When the (100) tetragonal Li2BaSiTe4 surface [I-42m, tetragonal] (11.2 Å film) is calculated with HSEsol, the calculated smallest direct gap is 1.940 eV.
When the (110) surface of Cu2HgGeSe2Te2 [Fmm2] (6.0 Å film) is calculated with r2SCAN+SOC, the calculated smallest direct gap is 0.787 eV.
When MgTiIrGa [F-43m] is calculated with HSE06, the calculated smallest direct gap is 1.730 eV.
We ran HSE06 on CaPSe3 [P21/c] and found that its calculated smallest direct gap is 3.130 eV.
When the (11-20) rhombohedral Hg2Zn3SeTe4 surface [R3m, rhombohedral] (4.4 Å film) is calculated with GGA-PBEsol, the calculated smallest direct gap is 1.751 eV.
When the (110) tetragonal K3In2Br5 surface [I4/mmm, tetragonal] (9.8 Å film) is calculated with HSE06, the calculated smallest direct gap is 2.939 eV.
We ran HSEsol on the (110) cubic Fr2Se surface [Fm-3m, cubic] (6.0 Å film) and found that its calculated smallest direct gap is 1.958 eV.
We ran HSE06 on the (11-20) rhombohedral Mg2Cd3S4Se surface [R3m, rhombohedral] (4.1 Å film) and found that its calculated smallest direct gap is 3.254 eV.
We ran HSE06 on the (11-20) trigonal In4PAsSb2 surface [P3m1, trigonal] (4.4 Å film) and found that its calculated smallest direct gap is 2.230 eV.
We ran SCAN+rVV10 on the (010) orthorhombic ordered Mg0.5Cd0.5S surface [Pmmn, orthorhombic] (13.2 Å film) and found that its calculated smallest direct gap is 1.704 eV.
We ran HSE06 on the (11-20) trigonal ordered AlAs0.5Sb0.5 surface [P3m1, trigonal] (8.3 Å film) and found that its calculated smallest direct gap is 1.902 eV.
We ran HSE12s on the (100) monoclinic Ca3N2 surface [C2/m, monoclinic] (19.4 Å film) and found that its calculated smallest direct gap is 1.327 eV. Measurements on bulk Ca3N2 (α, anti-bixbyite, Ia-3) find a band gap of 1.55 eV.
We ran r2SCAN+rVV10 on the (010) orthorhombic PbBrI surface [Pnma, orthorhombic] (11.2 Å film) and found that its calculated smallest direct gap is 2.990 eV.
When hexagonal LaFI2 [P63/mmc, hexagonal] is calculated with HSE06+D3, the calculated smallest direct gap is 3.762 eV.
When the (010) orthorhombic Sc2Te3 surface [Immm, orthorhombic] (17.3 Å film) is calculated with HISS, the calculated smallest direct gap is 1.308 eV.
We ran HSE06 on the (100) tetragonal ordered In0.8Ga0.2P surface [I-4m2, tetragonal] (6.1 Å film) and found that its calculated smallest direct gap is 1.513 eV. When bulk In0.8Ga0.2P (alloy, F-43m) is measured, the band gap is 1.54 eV (single crystal, 300 K, direct, absorption).